Simulation summary

diamond-cubic Ge (Fd-3m), interstitial O, at the measured lattice, charge 0, C1 but nearly C2 symmetry | DFT (PBEsol) | mean distance from O to 2 Ge neighbours (for the defect's O, 64-site cell, one k-point): 1.786 Å